Q: What does HSE give for Ba2GeTe4 (#11)?
A: The theoretical minimum vertical band gap is 1.277 eV.

Task: estimate the vdW-DF-C09 result for LiNbIrIn (#216).
Answer: electron effective mass 0.30 mₑ

Task: estimate the HSE result for Fe2TlTe3 (#63) (parallel spin alignment).
Answer: theoretical bandgap 0.00 eV

Task: estimate the PET-OMAD-S (machine-learned potential) result for MnP-type NiSi (Pnma) (+1.8% shear strain between [001] and [100]).
Answer: ΔE vs. the undeformed cell 1.529 meV atom⁻¹ and shearing stress 2.272 GPa

Task: estimate the HSE result for Hf2ZrTi3Sn3 (#38).
Answer: formation energy per atom -0.44 eV per atom

Task: estimate the r²SCAN result for SrScAg2Ga2 (#164) (uniaxial ε_[0001] = +2.25%, ε_⊥ = 0).
Answer: average nearest-neighbour interatomic distance 2.835 Å, smallest first-neighbour distance of strontium 3.533 Å and longest Sr bond length in the first coordination shell 3.802 Å

Q: What does r²SCAN give for gallium niobate (GaNbO4) (#30)?
A: The hole conductivity effective mass (directional harmonic mean) is 2.147 mₑ, the isotropic shear modulus μ (Hill approximation) is 76.36 GPa, the isotropic Young's modulus in the Voigt–Reuss–Hill (VRH) scheme is 203.6 GPa, the Hill-averaged Poisson ratio is 0.333 and the isotropic aggregate V_P is 7.206 km s⁻¹.

Task: estimate the revPBE0 result for Hg2SnSiAs4 (#40) (remark: doubtful: it includes the strain energy of another functional's geometry).
Answer: relative energy vs. I-4 ordering 100.7 meV atom⁻¹